DFT results

According to transition-state theory on HSE06-D3(BJ)//r2SCAN+rVV10, tricarbonyl(trimethylenemethane)ruthenium adsorbed on a full inhibitor layer of 1,2,4-triazole (bound by triazole + OH* → C2H2N3* + H2O; 3.4 per nm²), less one molecule per cell, on amorphous SiO2 surface bearing 4.1 OH groups per nm² (1.45 nm² surface unit cell) (remark: not checked against measurements; one patch of a glass that a learned potential made; the slab has a lower form; with estimated vibrations) has a Arrhenius activation energy of molecular desorption (250 °C) of 0.58 eV, a log10 of the rate constant of molecular desorption in s⁻¹ (150 °C) of 10.6, a log10 of the rate constant of molecular desorption in s⁻¹ (250 °C) of 11.9 and a log10 of the rate constant of molecular desorption in s⁻¹ (350 °C) of 12.8.
At the transition-state theory on r2SCAN+rVV10 level, Mo(CO)6 adsorbed on a full inhibitor layer of ethanethiol (bound by EtSH + OH* → C2H5S* + H2O; 4.5 per nm²) on amorphous Al2O3 surface bearing 7.2 OH groups per nm² (1.11 nm² surface unit cell) (remark: not checked against measurements; one patch of a glass that a learned potential made; the slab has a lower form; with estimated vibrations) shows a Arrhenius activation energy of molecular desorption (250 °C) of 0.37 eV, a log10 of the prefactor of molecular desorption in s⁻¹ (250 °C) of 16.4, a log10 of the rate constant of molecular desorption in s⁻¹ (150 °C) of 12.0 and a log10 of the rate constant of molecular desorption in s⁻¹ (250 °C) of 12.9.
At the transition-state theory on rev-vdW-DF2//r2SCAN+rVV10 level, HfCl4 adsorbed on a full inhibitor layer of benzotriazole (bound by benzotriazole → C6H5N3*; 2.0 per nm²), less one molecule per cell, on bare W(110) slab (1.48 nm² surface unit cell) (remark: not checked against measurements; with estimated vibrations) shows a Arrhenius activation energy of molecular desorption (250 °C) of 2.82 eV, a log10 of the rate constant of molecular desorption in s⁻¹ (150 °C) of -15.3, a log10 of the rate constant of molecular desorption in s⁻¹ (250 °C) of -8.8 and a log10 of the rate constant of molecular desorption in s⁻¹ (350 °C) of -4.5.
According to transition-state theory on rev-vdW-DF2//r2SCAN+rVV10, HfCl4 adsorbed on a full inhibitor layer of 1,2,4-triazole (bound by triazole + NH2* → C2H2N3* + NH3; 3.4 per nm²), less one molecule per cell, on amorphous Si3N4 with 4.3 NH2 and 4.3 NH per nm² (1.16 nm² cell) (remark: not checked against measurements; one patch of a glass that a learned potential made; the slab has a lower form; with estimated vibrations) has a Arrhenius activation energy of molecular desorption (250 °C) of 1.79 eV, a log10 of the rate constant of molecular desorption in s⁻¹ (150 °C) of -4.5, a log10 of the rate constant of molecular desorption in s⁻¹ (250 °C) of -0.4 and a log10 of the rate constant of molecular desorption in s⁻¹ (350 °C) of 2.3.
At the transition-state theory on r2SCAN+rVV10 level, bis(acetylacetonato)dicarbonylruthenium adsorbed on a full inhibitor layer of aniline (bound by aniline → C6H6N* + ½ H2; 1.9 per nm²), less one molecule per cell, on bare Ru(0001) slab (1.57 nm² surface unit cell) (remark: not checked against measurements; with estimated vibrations) shows a Arrhenius activation energy of molecular desorption (250 °C) of 3.25 eV, a log10 of the prefactor of molecular desorption in s⁻¹ (250 °C) of 20.4, a log10 of the rate constant of molecular desorption in s⁻¹ (150 °C) of -18.4, a log10 of the rate constant of molecular desorption in s⁻¹ (250 °C) of -10.9 and a log10 of the rate constant of molecular desorption in s⁻¹ (350 °C) of -5.9.